underdense amorphous InGaZnO4 of density 4.75 g/cm³, O atom (bonded to 2 Ga and 1 Zn at 1.83 to 2.06 Å), melt-quench model no. 5, without defects by r²SCAN with semicore states (remark: such values missed their lab check; a learned potential made the glass) => quadrupole coupling C_Q of ¹⁷O 5.44 MHz
amorphous phase of In-Ga-Zn-O with 3:1:2 cation stoichiometry, O atom (bonded to 2 In and 1 Zn at 1.96 to 2.07 Å), melt-quench model no. 4, without defects by HSE06 on r²SCAN geometries (remark: such values missed their lab check; a learned potential made the glass) => quadrupole coupling C_Q of ¹⁷O -4.56 MHz
amorphous In-Ga-Zn oxide (In:Ga:Zn = 4:2:3), O atom (bonded to 1 In, 1 Ga and 1 Zn; 2.73 Å from the defect) at an O vacancy holding two H (charge +2; as one H on metal and a hydroxyl; the missing O was bonded to 2 In and 2 Ga; nearest metals Ga at 1.8 Å, Ga at 2.2 Å, In at 2.4 Å, In at 2.5 Å and Zn at 3.5 Å) by HSE06 on r²SCAN geometries (remark: such values missed their lab check; a learned potential made the glass) => quadrupole coupling C_Q of ¹⁷O 5.47 MHz
amorphous In-Ga-Zn oxide (In:Ga:Zn = 3:2:1), O atom (bonded to 2 In and 2 Ga at 1.87 to 2.39 Å), defect-free, quenched sample 1 by LAK on r²SCAN geometries (remark: such values missed their lab check; a learned potential made the glass) => quadrupole coupling C_Q of ¹⁷O 2.35 MHz
a-GaZnO (Ga:Zn = 2:1), O atom (bonded to 2 Ga and 1 Zn at 1.83 to 2.07 Å), melt-quench model no. 1, without defects by r²SCAN (remark: such values missed their lab check; a learned potential made the glass) => quadrupole coupling C_Q of ¹⁷O 4.28 MHz, field-gradient asymmetry η 0.85
a-InZnO (In:Zn = 1:5), O atom (bonded to 1 In and 3 Zn; 3.82 Å from the defect) at an O vacancy holding one H (charge +1; as H on metal; the missing O was bonded to 1 In and 3 Zn; nearest metals Zn at 1.9 Å, Zn at 2.0 Å, In at 2.4 Å, Zn at 2.8 Å and Zn at 3.1 Å) by HSE06 on r²SCAN geometries (remark: such values missed their lab check; a learned potential made the glass) => quadrupole coupling C_Q of ¹⁷O -2.79 MHz
amorphous phase of In-Ga-Zn-O with 3:1:1 cation stoichiometry, O atom (bonded to 3 In and 1 Ga at 1.89 to 2.44 Å), melt-quench model no. 1, without defects by r²SCAN (remark: such values missed their lab check; a learned potential made the glass) => quadrupole coupling C_Q of ¹⁷O 2.06 MHz, field-gradient asymmetry η 0.50
amorphous phase of In-Ga-Zn-O with 1:3:6 cation stoichiometry, O atom (bonded to 1 Ga and 3 Zn; 2.88 Å from the defect) at an O vacancy holding one H (charge +1; as H on metal; the missing O was bonded to 1 Ga and 3 Zn; nearest metals Zn at 1.8 Å, Zn at 1.9 Å, Zn at 2.3 Å, Ga at 2.8 Å and Zn at 3.3 Å) by r²SCAN (remark: such values missed their lab check; a learned potential made the glass) => quadrupole coupling C_Q of ¹⁷O 3.15 MHz, field-gradient asymmetry η 0.38